Calculated properties

r2SCAN+rVV10 run on OH-terminated amorphous HfO₂ (6.7 nm⁻² initially) after OH-to-Cl exchange of 3.3 nm⁻², reaction OH(surface) + 1/2 Cl2(g) → Cl(surface) + 1/2 O2(g) + 1/2 H2(g), lateral cell area of 1.20 nm² (remark: not checked against measurements; a rebuilt layer, which a real surface needn't reach; one patch of a glass that a learned potential made) finished: cumulative average reaction energy up to this coverage, starting from zero = 1.11 eV
RPBE//r2SCAN+rVV10 run on initially clean α-MoO₃(010) surface after adsorption of 5.4 HF molecules per nm², reaction HF(g) → HF(surface, split or whole), lateral cell area of 1.29 nm² (remark: not checked against measurements; a rebuilt layer, which a real surface needn't reach; the slab may be too thin) finished: cumulative average reaction energy up to this coverage, starting from zero = -0.22 eV, avg. reaction energy, initial coverage 3.1 nm⁻², final coverage as stated = -0.34 eV
rev-vdW-DF2//r2SCAN+rVV10 run on F-substituted monolayer MoS₂ with 1.4 S atoms per nm² replaced, reaction S(surface) + 1/2 F2(g) → F(surface) + 1/2 S2(g), lateral cell area of 1.40 nm² (remark: not checked against measurements) finished: cumulative average reaction energy up to this coverage, starting from zero = 0.27 eV
rev-vdW-DF2//r2SCAN+rVV10 run on originally adsorbate-free diamond(100) with rows of non-buckled dimers in 2×1 order, with 4.0 O nm⁻² added by adsorption, reaction O(g) → O(surface), lateral cell area of 1.01 nm² (remark: r2SCAN+rVV10 missed its lab check on metals; a rebuilt layer, which a real surface needn't reach; its electronic state is in doubt; r2SCAN+rVV10's magnetism here may be an artefact) finished: cumulative average reaction energy up to this coverage, starting from zero = -5.94 eV